* Rh2B(001) surface (Pnnm, No. 58), t_film = 9.4 Å: r2SCAN work function 5.0 eV
* Mo3Al8(100) surface (C2/m, No. 12), t_film = 4.5 Å: LDA density of states within about 0.2 eV of the Fermi level 0.623 states/eV per atom
* TaOI2 (C2/m, No. 12), free-standing 2D crystal, 1 ML: mTASK ionization energy 5.2 eV
* ordered InP0.5Sb0.5 (P3m1, No. 156), Vac_In (q = 0) defect (site 5 of 6), supercell size: 36 atoms, reference: pure elements: PET-OMat-S+D3(BJ) (machine-learned potential) formation energy 1.1 eV
* Sc3RhGaAl2Sn2, (010)-oriented slab, film thickness ca. 12 Å, Miller–Bravais indices {10-10} in the underlying hexagonal lattice: BEEF-vdW work function 3.9 eV
* Ga2Al4AsSb5 (C2, No. 5), Vac_Al (q = 0) defect (next to 4 Sb), supercell size: 36 atoms, reference: pure elements: MACE-MPA-0 (machine-learned potential) formation energy 1.5 eV
* V2Pt3S3Se7 (Cm, No. 8), free-standing 2D crystal, 2-layer-thick film: rVV10 (remark: doubtful) electron affinity 5.2 eV
* Au8ZnAl2(001) surface (P-1, No. 2), t_film = 13.2 Å: HSE06 density of states within about 0.2 eV of the Fermi level 0.270 states/eV per atom
* RhPtSi (F-43m, No. 216), Zn_Pt defect, sublattice concentration 1/8: PBEsol density of states within about 0.4 eV of the Fermi level 0.270 states/eV per atom
* Pb2As3O6Br (P21/m), Sn substituting for As (site 1 of 3), 1 in 12: PBEsol net spin moment of the cell 1 μB
* L12 VRh3, Hf_V defect, sublattice concentration 1/8: PBEsol+DMFT largest lasting moment of a d shell in the paramagnet 0.104 μB, largest instantaneous moment of a d shell 1.856 μB
* BaCuSi (P4/nmm): rVV10 density of states within about 0.2 eV of the Fermi level 0.544 states/eV per atom
* InAlS2 (Ima2), (010) surface, 18.0 Å film: PBEsol calculated smallest direct gap 1.336 eV
* Ga2AlTe4 (I-42m, No. 121): r²SCAN-L (remark: doubtful: it relaxed to a cell whose proportions differ from the given one's by over 8%) volume 33 Å³/atom
* Mg3Sc4Cu(110) surface (P4/mmm, No. 123), t_film = 6.9 Å: HSE06 work function 3.4 eV
* Rb2Se2O7 (C2/c, No. 15), Cl_O defect (site 1 of 4), sublattice concentration 1/28: HSE06 calculated widest gap near the Fermi level 2.404 eV, calculated gap between filled and empty levels 2.404 eV, net spin moment of the cell 1 μB, largest spin moment on one atom 0.229 μB